{"formula": "amorphous InGaZnO4", "case": "Zn atom (neighbours O at 1.97, 2.00 and 2.01 Å; H at 1.72 Å; nearest metal Zn at 2.77 Å; 1.72 Å from the defect) at interstitial H (charge -1; as H on metal; nearest metals Zn at 1.7 Å, Zn at 1.8 Å, Ga at 3.0 Å, Ga at 3.0 Å and Zn at 3.2 Å)", "xc": "DFT (r2SCAN)", "remark": "such values missed their lab check; a learned potential made the glass; usually not the lowest form at this charge", "⁶⁷Zn NQCC (C_Q) [MHz]": 31.3, "asymmetry parameter η of the electric field gradient tensor": 0.34}